Ga3Y (#221)
functional: PET-OMat-S (machine-learned potential)
remark: without LO-TO splitting
top zone-centre optical mode: 193 cm-1